compound  theory  remark  closest Hf separation at the energetically most favourable adsorption site [Å]  perpendicular height over the clean surface's highest atom, in the most favorable site [Å]  absolute value of the Hirshfeld-projected spin moment on the adatom, most stable site [μB]
W adatom on Hf(0001)  PBEsol  functionals disagree on its spin  2.52  1.72  0.26